Calculated properties

An ordered monolayer of the carboxylic acid C12H24O3 (R-COOH → RCOO* + ½ H2, R = 11-hydroxyundecyl) on bare Al(111) (3.63 molecules per nm², 1 per cell) was studied in r2SCAN+rVV10 on rev-vdW-DF2 geometries (remark: not checked against measurements), where its bare-surface work function Φ_0 equals 4.17 eV.
An ordered monolayer of the phosphonic acid C8H19O3P (R-PO(OH)2 → RPO3H* + H*, R = octyl, H* on a surface anion) on bare RuO2(110) (2.55 molecules per nm², 1 per cell) was studied in rev-vdW-DF2 (remark: not checked against measurements; r2SCAN+rVV10's magnetism here may be an artefact), where its bare-surface work function Φ_0 equals 5.70 eV.
Within r2SCAN+rVV10 on rev-vdW-DF2 geometries, an ordered monolayer of the phosphonic acid C12H27O3P (R-PO(OH)2 → RPO3H* + ½ H2, R = dodecyl) on bare Cu(110) (4.46 molecules per nm², 2 per cell) (remark: not checked against measurements) is found to have a bare-surface work function Φ_0 of 4.55 eV.
Within optB88-vdW on rev-vdW-DF2 geometries, an ordered monolayer of the phosphonic acid C12H11O3P (R-PO(OH)2 → RPO3H* + ½ H2, R = biphenyl-4-yl) on pristine Ni(111) (areal density 3.21 nm⁻², 1-molecule supercell) (remark: not checked against measurements; noisy by about 0.05 eV) is found to have a bare-surface work function Φ_0 of 5.39 eV.